{"formula": "zinc(II) sulfide", "sg": "P6_222", "xc": "phonons at Γ and the response to a field (r2SCAN+rVV10)", "static permittivity, as AMSET was given it": 13.8, "polar phonon's effective energy [meV]": 32}
{"formula": "GaLiTeS", "sg": "Pna2_1", "case": "temperature: 600, bands: hse06, carriers: electrons, doping: 19", "xc": "phonons at Γ and the response to a field (r2SCAN)", "static permittivity, as AMSET was given it": 8.6, "polar phonon's effective energy [meV]": 38}
{"formula": "Al2GeTe", "sg": "I-42d", "xc": "phonons at Γ and the response to a field (r2SCAN+rVV10)", "static permittivity, as AMSET was given it": 12.3, "polar phonon's effective energy [meV]": 36}
{"formula": "Cu2BeGeS4", "sg": "I-4", "case": "temperature: 600, bands: hse06, carriers: electrons, doping: 19", "xc": "phonons at Γ and the response to a field (r2SCAN)", "static permittivity, as AMSET was given it": 9.8, "polar phonon's effective energy [meV]": 48}
{"formula": "Be2ZnSe3", "sg": "Cc", "xc": "phonons at Γ and the response to a field (r2SCAN)", "static permittivity, as AMSET was given it": 8.3, "polar phonon's effective energy [meV]": 45}
{"formula": "AsSe2", "sg": "P2_1", "xc": "phonons at Γ and the response to a field (r2SCAN+rVV10)", "static permittivity, as AMSET was given it": 14.2, "polar phonon's effective energy [meV]": 16}
{"formula": "InZnLiF6", "sg": "P321", "xc": "phonons at Γ and the response to a field (r2SCAN)", "static permittivity, as AMSET was given it": 7.6, "polar phonon's effective energy [meV]": 51}
{"formula": "Al2SiTe", "sg": "I-42d", "xc": "phonons at Γ and the response to a field (r2SCAN+rVV10)", "static permittivity, as AMSET was given it": 11.9, "polar phonon's effective energy [meV]": 38}
{"formula": "potassium monouranate", "sg": "I4/mmm", "xc": "phonons at Γ and the response to a field (r2SCAN)", "static permittivity, as AMSET was given it": 11.9, "polar phonon's effective energy [meV]": 55}
{"formula": "Mg2GeSiN4", "sg": "Pc", "case": "temperature: 600, bands: hse06, carriers: electrons, doping: 19", "xc": "phonons at Γ and the response to a field (r2SCAN)", "static permittivity, as AMSET was given it": 8.5, "polar phonon's effective energy [meV]": 97}
{"formula": "BaP8", "sg": "P-1", "xc": "phonons at Γ and the response to a field (r2SCAN)", "static permittivity, as AMSET was given it": 12.4, "polar phonon's effective energy [meV]": 16}
{"formula": "BiCaKCl6", "sg": "P2_1", "case": "temperature: 900, bands: hse06, carriers: electrons, doping: 19", "xc": "phonons at Γ and the response to a field (r2SCAN)", "static permittivity, as AMSET was given it": 8.9, "polar phonon's effective energy [meV]": 29}
{"formula": "spinel Sc2ZnSe4", "case": "temperature: 600, carriers: electrons, doping: 19", "xc": "phonons at Γ and the response to a field (r2SCAN+rVV10)", "static permittivity, as AMSET was given it": 16.2, "polar phonon's effective energy [meV]": 33}
{"formula": "PdSrTeO6", "sg": "P-31c", "case": "temperature: 600, bands: hse06, carriers: electrons, doping: 19", "xc": "phonons at Γ and the response to a field (r2SCAN+rVV10)", "static permittivity, as AMSET was given it": 9.4, "polar phonon's effective energy [meV]": 43}
{"formula": "Bi2BaO4", "sg": "C2/m", "xc": "phonons at Γ and the response to a field (r2SCAN)", "static permittivity, as AMSET was given it": 14.8, "polar phonon's effective energy [meV]": 43}
{"formula": "PtK2O2", "sg": "Immm", "xc": "phonons at Γ and the response to a field (r2SCAN)", "static permittivity, as AMSET was given it": 7.9, "polar phonon's effective energy [meV]": 33}